crystal & case & theory & remark & result \\
\hline
amorphous In-Zn oxide (In:Zn = 5:1) & In atom (bonded to 6 O; 3.80 Å from the defect) at an O vacancy with one H 2.3 Å away (charge -1; as H on metal; the missing O was bonded to 1 In and 2 Zn; the metals nearest to the vacant site are Zn at 1.5 Å, Zn at 1.6 Å, In at 1.8 Å, In at 3.0 Å and In at 3.7 Å) & r2SCAN meta-GGA & such values missed their lab check, which had only other elements; a learned potential made the glass; it may ionize in a larger cell; metals trap two of the electrons, and in HSE06 such forms are almost never as stable as charge +1; the sign means little, as η is near 1 & ¹¹⁵In quadrupole coupling C_Q (eQV_zz/h) -236 MHz; η_Q 0.92 \\
amorphous oxide of In and Zn in the atomic ratio 2:1 & In atom (bonded to 6 O; 3.79 Å from the defect) at an O vacancy (charge 0; the missing O was bonded to 4 In; nearest metals In at 2.0 Å, In at 2.0 Å, In at 2.5 Å, In at 2.6 Å and In at 3.3 Å) & HSE06 on r2SCAN geometries & such values missed their lab check, which had only other elements; a learned potential made the glass; it may ionize in a larger cell; includes a lasting rearrangement of the glass & ¹¹⁵In quadrupole coupling C_Q (eQV_zz/h) 179 MHz \\
amorphous multicomponent oxide with In, Ga and Zn cations in a mole ratio of 2:1:3 & In atom (bonded to 6 O at 2.09 to 2.34 Å), defect-free, melt-quenched sample 7 & HSE06 on r2SCAN geometries & such values missed their lab check, which had only other elements; a learned potential made the glass; the sign means little, as η is near 1 & ¹¹⁵In quadrupole coupling C_Q (eQV_zz/h) -204 MHz \\
amorphous multicomponent oxide with In, Ga and Zn cations in a mole ratio of 3:2:1 & In atom (bonded to 5 O; 3.71 Å from the defect) at an O vacancy (charge +2; the missing O was bonded to 1 In, 1 Ga and 1 Zn; nearest metals Ga at 2.2 Å, In at 2.5 Å, Zn at 2.6 Å, In at 3.1 Å and Ga at 3.5 Å) & LAK on r2SCAN geometries & such values missed their lab check, which had only other elements; a learned potential made the glass & ¹¹⁵In quadrupole coupling C_Q (eQV_zz/h) -230 MHz \\
amorphous In-Ga-Zn oxide (In:Ga:Zn = 5:1:6) & In atom (bonded to 6 O at 2.10 to 2.25 Å), defect-free, quenched sample 6 & HSE06 on r2SCAN geometries & such values missed their lab check, which had only other elements; a learned potential made the glass; the sign means little, as η is near 1 & ¹¹⁵In quadrupole coupling C_Q (eQV_zz/h) -147 MHz \\
amorphous multicomponent oxide with In, Ga and Zn cations in a mole ratio of 10:1:1 & In atom (bonded to 5 O; 2.46 Å from the defect) at two interstitial H from a split H2 (charge 0; as one H on metal and a hydroxyl; the metals nearest to either H are In at 1.9 Å, In at 2.0 Å, In at 2.5 Å, In at 2.6 Å and In at 2.7 Å) & r2SCAN meta-GGA & such values missed their lab check, which had only other elements; a learned potential made the glass; the sign means little, as η is near 1 & ¹¹⁵In quadrupole coupling C_Q (eQV_zz/h) 195 MHz; η_Q 0.96 \\
amorphous In-Ga oxide (In:Ga = 2:1) & In atom (bonded to 6 O; 2.77 Å from the defect) at interstitial H (charge -1; as a hydroxyl; nearest metals Ga at 2.3 Å, Ga at 2.4 Å, In at 2.6 Å, In at 2.8 Å and Ga at 3.0 Å) & r2SCAN meta-GGA & such values missed their lab check, which had only other elements; a learned potential made the glass; it may ionize in a larger cell; metals trap two of the electrons, and in HSE06 such forms are almost never as stable as charge +1; includes a lasting rearrangement of the glass & ¹¹⁵In quadrupole coupling C_Q (eQV_zz/h) -212 MHz; η_Q 0.69 \\
amorphous oxide of In and Ga in the atomic ratio 3:1 & In atom (bonded to 6 O; 3.93 Å from the defect) at an O vacancy (charge +2; the missing O was bonded to 3 In and 1 Ga; nearest metals In at 2.0 Å, In at 2.0 Å, Ga at 2.2 Å, In at 2.6 Å and Ga at 3.7 Å) & HSE06 on r2SCAN geometries & such values missed their lab check, which had only other elements; a learned potential made the glass & ¹¹⁵In quadrupole coupling C_Q (eQV_zz/h) 144 MHz \\